Sc2Pt2In (P4/mbm), (101) surface, 12.1 Å film
functional: PET-OMat-S (machine-learned potential)
surface energy γ: 1.26 J m⁻²

Fr2Zn2Te3 (C2/m), (010) surface, 6.7 Å film
functional: DFT-PBEsol
remark: doubtful: the cell's symmetry or starting geometry may have kept it from a lower structure
surface energy γ: 0.18 J m⁻²